{"compound": "sodium chromium oxide (NaCrO₂)", "space_group": "C2/m, monoclinic", "method": "DFT-PBE", "hole mass (harmonic mean over directions) [m_e]": 2.508, "largest spin moment on one atom [μB]": 2.733}
{"compound": "scandium bismuth aluminum oxide (ScBiAl₂O₆)", "space_group": "P4/mmm, tetragonal", "method": "DFT-PBEsol", "remark": "doubtful", "hole mass (harmonic mean over directions) [m_e]": 0.950}
{"compound": "TiSiO₄", "space_group": "P4̄2₁m, tetragonal", "method": "mBJ", "hole mass (harmonic mean over directions) [m_e]": 2.088}
{"compound": "CaPbF4", "space_group": "P4/nmm", "method": "LAK", "hole mass (harmonic mean over directions) [m_e]": 2.370}
{"compound": "tungsten molybdenum telluride (WMoTe₄)", "system": "2D form, strained -0.8% along both in-plane axes", "method": "PW91", "hole mass (harmonic mean over directions) [m_e]": 0.556, "energy relative to the unstrained cell [meV/atom]": 1.738, "mean in-plane stress, positive in tension [N/m]": -0.855}
{"compound": "lead selenide (PbSe)", "system": "2D form, strained -2% along both in-plane axes", "method": "DFT (LDA)", "hole mass (harmonic mean over directions) [m_e]": 0.080, "energy relative to the unstrained cell [meV/atom]": 11.13, "mean in-plane stress, positive in tension [N/m]": -2.083}
{"compound": "lithium barium gallium phosphide (LiBaGaP₂)", "space_group": "I4̄m2, tetragonal", "system": "uniaxial [001] strain of -1%", "method": "PBE+D3", "hole mass (harmonic mean over directions) [m_e]": 0.253, "energy relative to the unstrained cell [meV/atom]": 0.556, "uniaxial stress, positive in tension [GPa]": -0.802}
{"compound": "Al6P3As2Sb", "space_group": "C2", "system": "+3.6% shear strain between [010] and [001]", "method": "DFT-PBE", "hole mass (harmonic mean over directions) [m_e]": 0.277}
{"compound": "sodium lithium sulfide (NaLiS₂)", "space_group": "P3m1, trigonal", "method": "rSCAN", "hole mass (harmonic mean over directions) [m_e]": 1.481}
{"compound": "InBi₃SeTe₅", "space_group": "Cm, monoclinic", "method": "DFT-r2SCAN", "remark": "doubtful", "hole mass (harmonic mean over directions) [m_e]": 0.559}
{"compound": "MoW₃SSe₇", "space_group": "P3m1, trigonal", "system": "+1% biaxial strain parallel to (0001)", "method": "rev-vdW-DF2", "hole mass (harmonic mean over directions) [m_e]": 0.941, "energy relative to the unstrained cell [meV/atom]": 2.705, "mean in-plane stress, positive in tension [GPa]": 2.208}
{"compound": "tin zinc sulfide (SnZn₅S₆)", "space_group": "P3m1, trigonal", "method": "PBE+D3", "hole mass (harmonic mean over directions) [m_e]": 0.569}